crystal & symmetry & functional & volume [Å³/atom] \\
\hline
orthorhombic Al$_{4}$Pa & Imma & BEEF-vdW & 19.2 \\
KLiSb2O6 & R3 & HSE06+D3 & 11.4 \\